Simulation summary

Crystal & Space group & System & Method & Remark & Specific surface energy [J/m²] & expt. \\
\hline
Cr₃B₄ (100) surface & Immm & 4.4 Å thick layer & DFT-PBE & doubtful & 3.7 & - \\
wurtzite MgTe & P63mc & (11-20) surface, 13.7 Å film & r²SCAN+rVV10 & doubtful: it includes the strain energy of another functional's geometry & 0.4 & - \\
ordered Ga₀.₂₅Al₀.₇₅As (112̄0) surface & R3m & 4.0 Å thick layer & DFT (LDA) & - & 0.7 & - \\
TaNbN (100) surface & P4/nmm & 6.3 Å thick layer & DFT-PBEsol & doubtful: it includes the strain energy of another functional's geometry & 2.7 & - \\
PtFe (101̄0) surface & R3̄m & 3.9 Å thick layer & MEAM (force field) & - & 2.4 & - \\
cubic palladium diselenide (001) surface & - & 6.3 Å thick layer & DFT-PBE & - & 0.2 & - \\
ordered Ga₀.₈Al₀.₂P (100) surface & I4̄m2 & 3.9 Å thick layer & RPBE & doubtful: it includes the strain energy of another functional's geometry & 0.5 & - \\
CoCu3 & Pmmm & (110) surface, 8.1 Å film & EAM (force field) & - & 1.6 & - \\
m-zirconia (010) surface & - & 7.8 Å thick layer & vdW-DF-cx & doubtful: it includes the strain energy of another functional's geometry & 2.7 & ZrO2 (monoclinic, P21/c): mean surface energy 2.9 J/m² (surface enthalpy, hydrated surface, averaged over facets, calorimetry on nanoparticles) \\
ZrHfC2 & R-3m & (10-10) surface, 5.7 Å film & DFT-r2SCAN & - & 4.0 & - \\
B2 RhAl & Pm-3m & (110) surface, 8.5 Å film & DFT-PBEsol & doubtful: it includes the strain energy of another functional's geometry & 2.1 & - \\
strontium chloride (010) surface & Pnnm & 13.3 Å thick layer & DFT-PBEsol & - & 0.3 & - \\
Ag₂GeS₃ (100) surface & Cmc2₁ & 17.5 Å thick layer & LAK & doubtful: it includes the strain energy of another functional's geometry & 0.3 & - \\
15R-ZnS & R3m & (11-20) surface, 7.6 Å film & DFT-PBEsol & - & 0.5 & - \\
CoNiSi₄ (100) surface & P4/nmm & 5.7 Å thick layer & DFT-PBE & - & 1.5 & - \\
TiSiC₂ (112̄0) surface & P3m1 & 9.7 Å thick layer & DFT-PBEsol & - & 2.1 & - \\
cadmium selenide (110) surface & Fm3̄m & 8.0 Å thick layer & PET-MAD-S 1.6 (machine-learned potential) & - & 0.5 & - \\
LiAg2Ge & Fm-3m & (110) surface, 11.4 Å film & DFT-PBEsol & doubtful: it includes the strain energy of another functional's geometry & 0.8 & - \\
KSbSe2 & P2/c & (001) surface, 6.3 Å film & PET-OMat-S+D3(BJ) (machine-learned potential) & - & 0.3 & - \\
HfVO4 & P21 & (100) surface, 4.8 Å film & DFT-r2SCAN & doubtful: it includes the strain energy of another functional's geometry & 1.3 & - \\
LiInF₄ (010) surface & Pbcn & 5.9 Å thick layer & SevenNet-0+D3(BJ) (machine-learned potential) & - & 0.5 & - \\
CdHg2Zn3Se6 & Cm & (010) surface, 12.7 Å film & PBE+D3(BJ)+U & doubtful: it includes the strain energy of another functional's geometry & 0.4 & - \\
zinc oxide (110) surface & F4̄3m & 8.2 Å thick layer & DFT-PBE & - & 0.9 & - \\
rhombohedral lanthanum aluminate (112̄0) surface & R3̄c & 8.0 Å thick layer & DFT-r2SCAN & - & 1.5 & - \\